DFT results

r2SCAN+rVV10 gives a parallel bilayer of WSi2N4 on MoSi2N4 in AbBcBbA CaAbAaC stacking (sites lettered from the bottom, anions in capitals, strained to a common lattice) (remark: not checked against measurements) an energy relative to AbBcBbA BcCaCcB stacking of -0.04 meV per unit cell, a van der Waals gap (distance between facing atomic planes) of 2.994 angstrom, an electrostatic potential step Δφ across the slab (vacuum above minus below) of -131.1 mV, a wavenumber of the rigid-layer shear mode of 17.1 cm^-1, an interlayer breathing mode frequency in the rigid-layer approximation of 31.3 cm^-1 and a net electron gain of the top layer from the bottom layer of 2.63 ×10¹² cm⁻².